Crystal & Space group & Case & Method & Result \\
\hline
CuSbSe & Pnma & - & r2SCAN, harmonic & lowest optical phonon at Γ (negative if imaginary) by r2SCAN 30 cm⁻¹; highest phonon at Γ without the LO shift by r2SCAN 215 cm⁻¹; lowest phonon among the waves that double the cell (negative if imaginary) by r2SCAN 19 cm⁻¹; most imaginary phonon (negative, or 0 if there is none) by r2SCAN 0 cm⁻¹; top of the phonon spectrum by r2SCAN 215 cm⁻¹; mean phonon frequency by r2SCAN 130 cm⁻¹ \\
tetragonal Cd$_2$TeSe & P$\bar{4}$m2 & Sn-for-Se substitution & the study of a defect (r2SCAN+rVV10, against HSE06's band edges) & defect's formation energy in mid-gap, under the growth that favours it 1.70 eV \\
hexagonal Sc$_2$SnO (scandium tin oxide) & P6$_3$/mmc & - & r2SCAN+rVV10 & energy of formation -1.9 eV per atom \\
cubic Th$_2$Ir$_6$B (thorium iridium boride) & Fm$\bar{3}$m & (111)-oriented surface & r²SCAN & work function 4.3 eV \\
LaGaSn & Cmcm & - & r2SCAN+rVV10, with faces that a learned potential relaxed and DFT didn't & formation energy of a 5 nm particle, from slabs that a learned potential relaxed and DFT didn't -0.392 eV per atom \\
orthorhombic intermetallic Ti$_4$MoCo(130) & Cmmm & - & r²SCAN & work function 3.3 eV \\
orthorhombic Ag$_2$CdSnTe$_2$Se$_2$ & Fmm2 & - & r²SCAN & net moment 0.0 μB per atom \\
hexagonal Sr$_9$Ge$_5$ (strontium germanide) & P6$_3$/m & - & r²SCAN & shear modulus 19 GPa; Young's modulus 47 GPa \\
tetragonal Ba$_2$CrWO$_6$ (barium chromium tungsten oxide) & I4/mmm & (001)-oriented surface & r2SCAN+U & adsorption energy of H2O on a metal or metalloid ion -0.95 eV; adsorption energy of CO on a metal or metalloid ion -0.32 eV; adsorption energy of CO on a metal or metalloid ion less that of H2O 0.62 eV \\
rhombohedral intermetallic Mg$_2$NiZn$_3$ & R$\bar{3}$m & - & r2SCAN+rVV10 & elongation of the equilibrium shape 1.12; flatness of the equilibrium shape 1; mean surface energy of the equilibrium shape 1.524 J/m²; formation energy of a 5 nm particle -0.066 eV per atom; sphericity of the equilibrium shape 0.97 \\
monoclinic CaV$_3$O$_8$ (calcium vanadium oxide) & P2$_1$/m & element: O & r2SCAN+U & energy of a vacancy of O in a face 2.51 eV \\
TaWS4 & Pmmn & - & r2SCAN+rVV10 & energy of formation -1.1 eV per atom \\